Simulation summary

[r2SCAN] nickel silicide (Ni₂Si) (space group Pmmn), (010)-oriented surface, 3.8 Å film: average nearest-neighbour interatomic distance = 2.293 Å, extent of the slab's atomic coordinates along the surface normal = 2.146 Å, minimum distance between any two atoms = 2.288 Å
[r²SCAN-L] MgZr₃Pd₁₂ intermetallic (space group P4/mmm), Mg_Pd⁰ (site 3 of 5), 32-atom cell, from the pure elements (remark: doubtful: it includes the strain energy of another functional's geometry): defect formation enthalpy ΔHf = 0.98 eV
[r2SCAN] Mg₃PtPd intermetallic (space group Cmcm), (010)-oriented surface, 15.9 Å film: average nearest-neighbour interatomic distance = 2.686 Å, extent of the slab's atomic coordinates along the surface normal = 13.79 Å, minimum distance between any two atoms = 2.655 Å
[HSE06] yttrium gold telluride (Y₅AuTe₄) (space group I4/m), (001)-oriented surface, 9.1 Å film: density of states within about 0.2 eV of the Fermi energy = 0.488 states/eV per atom
[AM05] lithium magnesium zirconium selenide (Li₂MgZrSe₄) (space group P2/m): CBM effective mass = 0.33 m_0
[MS-B86bl] alpha-TiAu(100) surface, 9.9 Å film: density of states within about 0.2 eV of the Fermi energy = 0.790 states/eV per atom
[SCAN+rVV10] AsP (space group P3m1), neutral O interstitial, 36-atom cell: density of states within about 0.4 eV of the Fermi energy = 0.186 states/eV per atom
[PET-OMat-S (machine-learned potential)] Nb10FeCo (space group I4/mmm): formation energy from the elements = 0.01 eV/atom